Simulation summary

* a single Mo adatom on Ru(0001) with Mg in a quarter of its top layer: transition-state theory on RPBE with PBEsol's prefactor (remark: not checked against measurements; the added element's arrangement is assumed; the prefactor is assumed, and may be tenfold off) adatom-surface atom exchange rate per path at 25 °C 2.5e-31 s⁻¹, adatom-surface atom exchange rate per path at 100 °C 1.2e-22 s⁻¹, adatom-surface atom exchange rate per path at 250 °C 9.6e-13 s⁻¹, adatom-surface atom exchange rate per path at 400 °C 3e-07 s⁻¹
* single Ru adatom on the Mo(110) surface alloy with 25 at.% Cr in the outermost layer: transition-state theory on RPBE with PBEsol's prefactor (remark: not checked against measurements; the added element's arrangement is assumed; the prefactor is assumed, and may be tenfold off) adatom-surface atom exchange rate per path at 25 °C 3.4e-21 s⁻¹, adatom-surface atom exchange rate per path at 100 °C 1.3e-14 s⁻¹, adatom-surface atom exchange rate per path at 250 °C 4.3e-07 s⁻¹, adatom-surface atom exchange rate per path at 400 °C 0.0062 s⁻¹
* single Ru adatom on the Cu(100) surface alloy with 25 at.% Ir in the outermost layer: transition-state theory on PBEsol with r²SCAN+rVV10's prefactor (remark: not checked against measurements; the adatom is metastable, as it's lower once it enters or rearranges the surface; the added element's arrangement is assumed; the prefactor is assumed, and may be tenfold off) adatom-surface atom exchange rate per path at 25 °C 13000 s⁻¹, adatom-surface atom exchange rate per path at 100 °C 640000 s⁻¹, adatom-surface atom exchange rate per path at 250 °C 5.7e+07 s⁻¹, adatom-surface atom exchange rate per path at 400 °C 6.9e+08 s⁻¹
* single Ru adatom on a 1-ML pseudomorphic Ag overlayer on W(110): transition-state theory on PBEsol with r²SCAN+rVV10's prefactor (remark: not checked against measurements; the clean slab's structure differs between functionals; the added element's arrangement is assumed; the prefactor is assumed, and may be tenfold off) adatom-surface atom exchange rate per path at 25 °C 0.016 s⁻¹, adatom-surface atom exchange rate per path at 100 °C 11 s⁻¹, adatom-surface atom exchange rate per path at 250 °C 19000 s⁻¹, adatom-surface atom exchange rate per path at 400 °C 1.2e+06 s⁻¹